compound & space group & system & functional & remark & result \\
\hline
Al$_{2}$MgO$_{6}$Sn & R3, rhombohedral & - & PBEsol & without LO-TO splitting & top zone-centre optical mode 687 cm⁻¹ \\
Cu$_{2}$Ni$_{3}$Y & P6/mmm, hexagonal & (0001) in-plane biaxial strain of +1.5% & MACE-MPA-0 (machine-learned potential) & - & lowest ω$_{opt}$(Γ) (< 0 if imaginary) 60.68 cm⁻¹ \\
AgLi$_{2}$Zn & P4/mmm, tetragonal & pressurized to 6 GPa & PET-OMat-S (machine-learned potential) & - & lowest ω$_{opt}$(Γ) (< 0 if imaginary) 113.5 cm⁻¹ \\
Cs$_{2}$SnTe$_{4}$Zn$_{2}$ & C2/m, monoclinic & - & r2SCAN & - & lowest ω$_{opt}$(Γ) (< 0 if imaginary) 40.11 cm⁻¹ \\